{"compound": "Ru2Ni6Si3Ge", "space_group": "Pm", "system": "+0.5% biaxial strain in the (100) plane", "method": "r2SCAN", "density of states within about 0.4 eV of the Fermi level [states/eV per atom]": 0.585, "energy relative to the unstrained cell [meV/atom]": 0.540, "mean in-plane stress, positive in tension [GPa]": 1.448}
{"compound": "Zn₃Au₅PdMg₃", "space_group": "Imm2, orthorhombic", "system": "ε_[100] = +1.5%, uniaxial", "method": "v2-sregTM", "density of states within about 0.4 eV of the Fermi level [states/eV per atom]": 0.266}
{"compound": "YScAlIn3Te6", "space_group": "C2", "system": "C2 order with 40% unlike pairs", "method": "r2SCAN", "density of states within about 0.4 eV of the Fermi level [states/eV per atom]": 0.191}
{"compound": "Nb2Hf2S7Te", "space_group": "Pm", "method": "LDA", "density of states within about 0.4 eV of the Fermi level [states/eV per atom]": 0.627}
{"compound": "MoNbSe₄", "space_group": "P3̄m1, trigonal", "system": "ε_[112̄0] = +0.75%, uniaxial", "method": "HSE06+D3(BJ)", "density of states within about 0.4 eV of the Fermi level [states/eV per atom]": 0.297}
{"compound": "La5ScSb6", "space_group": "C2/m", "method": "r2SCAN", "density of states within about 0.4 eV of the Fermi level [states/eV per atom]": 0.133}
{"compound": "Nb4VB6", "space_group": "Cmmm", "method": "MS0", "density of states within about 0.4 eV of the Fermi level [states/eV per atom]": 0.313}
{"compound": "Pd8Se7S", "space_group": "P1", "method": "r2SCAN", "remark": "doubtful: the average over energy may be far from the value at the Fermi level itself, and can even change the other way", "density of states within about 0.4 eV of the Fermi level [states/eV per atom]": 0.357}
{"compound": "VMo₃S₃Se₅", "space_group": "P3m1, trigonal", "method": "GAM", "density of states within about 0.4 eV of the Fermi level [states/eV per atom]": 0.253, "spin polarisation near the Fermi level [%]": -19.98, "largest spin moment on one atom [μB]": 1.029}
{"compound": "NiCoTa₄", "space_group": "F222, orthorhombic", "method": "r2SCAN", "density of states within about 0.4 eV of the Fermi level [states/eV per atom]": 0.845, "energy relative to the Cmme order [meV/atom]": -2.807}
{"compound": "FeCo5Ga6", "space_group": "Immm", "method": "PBEsol", "density of states within about 0.4 eV of the Fermi level [states/eV per atom]": 0.534}
{"compound": "ordered VSnS₃.₅Se₀.₅", "space_group": "P3m1, trigonal", "method": "r²SCAN+rVV10", "density of states within about 0.4 eV of the Fermi level [states/eV per atom]": 0.356, "spin polarisation near the Fermi level [%]": 86.07, "largest spin moment on one atom [μB]": 1.278}
{"compound": "Fe₄Ge", "space_group": "I4/m, tetragonal", "system": "magnetic configuration: parallel", "method": "BEEF-vdW", "density of states within about 0.4 eV of the Fermi level [states/eV per atom]": 0.775, "spin polarisation near the Fermi level [%]": -4.78, "largest spin moment on one atom [μB]": 2.142}
{"compound": "Sn₂SbTeSe₃", "space_group": "C2, monoclinic", "method": "r2SCAN", "density of states within about 0.4 eV of the Fermi level [states/eV per atom]": 0.323}
{"compound": "Ag₂CoSc₃", "space_group": "Cmmm, orthorhombic", "method": "HSE06", "density of states within about 0.4 eV of the Fermi level [states/eV per atom]": 0.550}
{"compound": "ordered Sc₂MnFeSi₁.₅Ge₀.₅", "space_group": "Pm, monoclinic", "system": "biaxially strained by -1.5% in the (010) plane", "method": "HSE12", "density of states within about 0.4 eV of the Fermi level [states/eV per atom]": 0.271, "spin polarisation near the Fermi level [%]": -41.78, "largest spin moment on one atom [μB]": 4.028}
{"compound": "Ni₂Cr", "space_group": "Pnma, orthorhombic", "method": "vdW-DF", "density of states within about 0.4 eV of the Fermi level [states/eV per atom]": 1.239}
{"compound": "ordered Mg₂Sc₃Hf₀.₅Zr₀.₅", "space_group": "I4/mmm, tetragonal", "system": "biaxially strained by +2% in the (001) plane", "method": "HISS", "density of states within about 0.4 eV of the Fermi level [states/eV per atom]": 0.692, "energy relative to the unstrained cell [meV/atom]": 1.711, "mean in-plane stress, positive in tension [GPa]": 0.667}
{"compound": "TaLi₂O₃", "space_group": "C2/m, monoclinic", "system": "Imm2 ordering", "method": "r2SCAN", "density of states within about 0.4 eV of the Fermi level [states/eV per atom]": 0.173, "energy relative to the C2/m order [meV/atom]": -5.006}
{"compound": "AlGa₂N₂P", "space_group": "P6₃mc, hexagonal", "method": "MVS", "density of states within about 0.4 eV of the Fermi level [states/eV per atom]": 0.044}
{"compound": "La6Bi3PS2", "space_group": "C2/m", "method": "LDA", "density of states within about 0.4 eV of the Fermi level [states/eV per atom]": 0.368}
{"compound": "AlPd₃Mn₂", "space_group": "P4mm, tetragonal", "system": "ferromagnetic (001) sheets with alternating magnetization", "method": "PBEsol", "density of states within about 0.4 eV of the Fermi level [states/eV per atom]": 0.549, "spin polarisation near the Fermi level [%]": 11.77, "largest spin moment on one atom [μB]": 3.642, "energy relative to the ferromagnetic start [meV per Mn atom]": 14.52}
{"compound": "Sr4Ni3AuIn4", "space_group": "Pm", "method": "r2SCAN", "density of states within about 0.4 eV of the Fermi level [states/eV per atom]": 0.589}
{"compound": "Au₃Ni₅Co₂Fe₂", "space_group": "Cm, monoclinic", "method": "PBEsol", "density of states within about 0.4 eV of the Fermi level [states/eV per atom]": 0.919, "spin polarisation near the Fermi level [%]": -61.24, "largest spin moment on one atom [μB]": 2.816}